cubic Y2O3 (space group Ia-3), silicon on the yttrium site (Si(Y)), on the 24d site with 6 O neighbours at a mean 2.28 Å, with the pure elements as reservoirs by r²SCAN with HSE06 band edges (remark: not checked against measurements) -> defect formation energy with EF halfway between the VBM and CBM 3.53 eV, favoured charge state with the Fermi energy at the middle of the band gap 1 e
α-cristobalite SiO2 (101) with silanol number αOH = 4.9 nm⁻² (single silanols), C atom (in a molecule with no bond to the surface; bonded to 3 H and Si; one of 3 alike) of intact adsorbed SiMe3(NEt2), coverage 0.61 per nm² by r²SCAN on r²SCAN+rVV10 geometries -> C Bader charge (ground state) -0.69 e, C Bader charge (core-hole state, incl. hole charge) -1.42 e, change in adsorbate Bader electron population from the ground state to the core-hole state (overestimates electron transfer) 0.05, spread of the C 1s initial-state shifts across like atoms (highest minus lowest) 0.13 eV
isolated W⁰–Pb⁰ atom pair, lowest electronic state found, relative to the separate atoms by scalar-relativistic Hartree-Fock (remark: not checked against measurements; lacks spin-orbit coupling, which matters here) -> V(r = 1.2 Å) 152.8 eV, V(r = 1.3 Å) 103.0 eV, V(r = 1.4 Å) 70.41 eV, V(r = 1.5 Å) 48.12 eV, V(r = 1.6 Å) 32.65 eV, V(r = 1.8 Å) 14.85 eV
a-InGaZnO4 (cooling rate 270 K/ps), O atom (bonded to 2 Ga and 1 Zn; 3.98 Å from the defect) at an O vacancy holding two H (charge +2; as one H on metal and a hydroxyl; the missing O was bonded to 2 In, 1 Ga and 1 Zn; nearest metals Ga at 1.7 Å, Zn at 2.2 Å, In at 2.3 Å, In at 2.3 Å and In at 3.7 Å) by LAK on r²SCAN geometries (remark: such values missed their lab check; a learned potential made the glass) -> NQCC C_Q for ¹⁷O 5.40 MHz
an isolated pair of neutral Cd and Os atoms, lowest electronic state found, positive if the Os end is positive by scalar-relativistic r²SCAN -> dipole moment at R = 0.9 Å 1.65 D, dipole moment at R = 1 Å -0.23 D, dipole moment at R = 1.1 Å 0.79 D, dipole moment at R = 1.2 Å 2.18 D, dipole moment at R = 1.3 Å 1.57 D, dipole moment at R = 1.4 Å 1.02 D
deposition of Mo(s) from MoCl5(g) and 5/2 CH3OH(g), releasing 5/2 HCHO(g) and 5 HCl(g) by optB88-vdW//rev-vdW-DF2 (remark: this method missed its lab check, putting depositions too far uphill) -> electronic energy of reaction 3.81 eV, ΔG at 200 °C with each gas at 1 bar 0.66 eV, ΔG at 300 °C with each gas at 1 bar 0.14 eV, ΔG at 400 °C with each gas at 1 bar -0.38 eV
rupture of the silicon–oxygen bond of the low-k organosilicate model compound Si(CH3)(OH)2-OH by HF in an aqueous medium, 3 further explicit waters, etchant at 1 mol/L, an alternative to the lowest path found, associative path by LC-ωPBE-D3(BJ)/SMD//B3LYP-D4 (remark: this method missed its lab check) -> effective activation Gibbs energy at 25 °C (maximum rise above the lowest preceding minimum, reactants included) 79.0 kJ/mol
gas-phase reaction GeMe3(OiPr) → GeMe3 + OiPr by PBE0-D3(BJ) (remark: not checked against measurements) -> bond dissociation energy at 298 K (as an enthalpy) 376.5 kJ/mol, entropy change of the reaction at 298 K and 1 bar 180 J/(mol K)
oxygen vacancy with incorporated nitrogen near the interface between amorphous Al2O3 and the amorphous InGaZnO4 beneath it, 6.4 Å into the amorphous InGaZnO4 from interface 1 by DFT-HSE06 (remark: one site in one model; a metastable level; the glass itself may hold the carrier; includes a wider rearrangement of the stack; its depth differs with its charge; this method missed its lab check) -> ε(+2/+1) − E_VBM, a-InGaZnO4 2.58 eV
decomposition of surface-bound SiI to I* and Si* on Si-terminated NiSi2 (111) by rev-vdW-DF2 (remark: the saddle is mainly another motion than the bond's breaking) -> silicon-iodine distance in the activated complex (bond being broken) 2.69 Å, magnitude of the imaginary frequency at the transition state in the rigid-slab approximation 32 cm⁻¹, q_Bader(ads) at the TS 0.00 e, ZPE difference between transition state and initial state -0.01 eV
gas-phase DEA reaction CFClBr2 + e⁻ → CClBr2⁻ + F by CCSD(T)//ωB97X-D3(BJ) (remark: not checked against measurements) -> thermodynamic threshold energy at 0 K 2.14 eV
AlPt (space group P2_13), self-supporting film (orientation (100), thickness 0.24 nm), 2 atomic layers, both faces Al/Pt-terminated and cut 0.92 Å above the next Al/Pt layer, 300 K, current along the more conductive in-plane <100> axis by PBEsol + non-self-consistent spin-orbit coupling on rescaled r²SCAN geometries (remark: not checked against measurements) -> ballistic conductance normalised to width 4.02 G₀/nm, ballistic conductance per unit cross-sectional area 1.28 ×10¹⁵ S/m², per-area ballistic conductance ratio (G/A)/(G/A)_bulk 6.47, bulk-normalized conductivity (CRTA, same τ as bulk) 13.1
GaAs(100)-(2×2), ending in As dimers with one H each, surface Ga atom (bonded to 4 As; 1.6 Å below the surface's top heavy atom; one of 8 alike) by PBEsol ΔSCF on r²SCAN+rVV10 geometries (remark: its lab check passed, but had no case like this) -> ΔEB(Ga 2p3/2) relative to the substrate line 0.06 eV
TiN(100) (clean surface), surface Ti atom (bonded to 5 N, and to Cl of the adsorbate; 0.1 Å above the adsorbate-free surface's top heavy atom) beside reacted HCl (split into Cl (on Ti) and H (on Ti)), coverage 0.86 per nm² by PBEsol ΔSCF on r²SCAN+rVV10 geometries (remark: its lab check passed, but had no case like this; its calibration, in a metal, may not carry over; other products may be lower) -> binding energy of the Ti 2p3/2 photoemission line (zero at the Fermi level, calibrated using one measured line) 455.24 eV
aqueous reaction HF + H16Si10 (SMILES [SiH2]1[SiH]2[SiH2][SiH]3[SiH2][SiH]1[SiH2][SiH]([SiH2]2)[SiH2]3) → H15FSi10 (SMILES F[SiH]1[SiH]2[SiH2][SiH]3[SiH2][SiH]([SiH2]2)[SiH2][SiH]1[SiH2]3) + H2, undissociated molecules at 1 mol/L in pure water, no explicit solvent by LC-ωPBE-D3(BJ)/SMD//B3LYP-D4 (remark: checked against only a few measurements; the continuum hydrates HF too weakly) -> ΔG at 25 °C -69.3 kJ/mol
amorphous ZrO2, one Ne atom, at one cell's bottleneck, centred 1.49 Å from the nearest atom of the undisturbed glass, closest contact Ne to O 2.19 Å by r²SCAN+rVV10 (remark: a learned potential made the glass; bonds of the glass change) -> hop length d over the migration barrier 1.0 Å, maximum displacement of any glass atom between the initial and final states of the hop 1.1 Å, single-jump Ea from the less stable side (coarser settings) 0.08 eV, hopping barrier for that one jump from its deeper minimum, using coarser settings 0.30 eV
decomposition of surface-bound BH2 to surface-bound BH and hydrogen adatom on Ir(211) by harmonic transition-state theory on rev-vdW-DF2 (remark: this method missed its lab check on barriers) -> log10 of the rate constant of the forward reaction in s⁻¹ at 200 °C 13.0, log10 of the rate constant of the forward reaction in s⁻¹ at 300 °C 13.1, log10 of the rate constant of the forward reaction in s⁻¹ at 400 °C 13.1, log10 of the site-normalized backward rate constant in s⁻¹ at unit coverages, 300 °C 5.2
O-deficient site (V_O) with 2 H added, close to the a-SiO2/a-InGaZnO4 interface, 1.3 Å into the amorphous InGaZnO4 from interface 1 by DFT-r2SCAN (remark: one site in one model; a lower structure may be missing; not checked against measurements) -> total detachment energy of 2 H to free atoms at unchanged charge state +2 5.61 eV
the reaction Al(CH3CH(CH2)CH3)I* → Al(CH3CH(CH2)CH3)* + I* on Al-terminated θ-CuAl2(001) by rev-vdW-DF2 (remark: this method puts whole depositions too far uphill) -> reaction energy with each species adsorbed separately 0.19 eV
bare W(110), surface W atom (bonded to 10 W, and to Cl of the adsorbate; 0.1 Å above the adsorbate-free surface's top heavy atom) beside intact adsorbed SiMe3Cl, coverage 0.88 per nm² by r²SCAN on r²SCAN+rVV10 geometries (remark: at best metastable, as a reacted form is lower) -> W Bader charge (ground state) 0.11 e, W Bader charge (core-hole state, incl. hole charge) -0.46 e
unimolecular dissociation pathway Ge(OH)4⁻ → OH⁻ + Ge(OH)3 in vacuum by ωB97M-V//ωB97X-D3(BJ) (remark: not checked against measurements) -> dissociation energy at 0 K 2.72 eV
chlorine substituting for oxygen in amorphous indium gallium oxide with In:Ga = 2:1, at an O site originally bonded to Ga at 1.87 Å, Ga at 1.89 Å, In at 2.41 Å, In at 2.47 Å by DFT-HSE06 (remark: a learned potential made the glass; not checked against measurements; one site in one model) -> ΔE for filling V_O with ½Cl2 (q = 0 → +1, EF = E_CBM, negative if favorable) -1.81 eV, ΔE for filling V_O with ½Cl2 (q = +2 → +1, EF = E_CBM, negative if favorable) -1.21 eV
BN (space group F-43m), iron on the boron site (Fe(B)), in its lowest form at each charge by DFT-HSE06 (remark: not checked against measurements) -> ε(+1/0) − E_VBM at ΔV/V = -1.5% (hydrostatic) 1.622 eV, ε(+1/0) − E_VBM at ΔV/V = +1.5% (hydrostatic) 1.419 eV, CTL (+1/0) referenced to the valence band edge, -2% in-plane biaxial strain on (001) 1.615 eV, CTL (+1/0) referenced to the valence band edge, +2% in-plane biaxial strain on (001) 1.118 eV, CTL (+1/0) referenced to the valence band edge at -1% strain, uniaxial loading along [110] 1.517 eV, CTL (+1/0) referenced to the valence band edge at +1% strain, uniaxial loading along [110] 1.417 eV
a-SiO2 with OH:Si = 1:6 (Si36O75H6 cell), reaction Si-OH + HCl → Si-Cl + H2O of one molecule with one Si-OH bond, lowest found in a search over such bonds by r²SCAN on r²SCAN+rVV10 geometries (remark: barely checked against measurements; the glass is a bond-switching model; probably about 0.2 eV too low, to judge by coupled cluster on molecules) -> reaction barrier measured from the free molecule and the empty glass 0.88 eV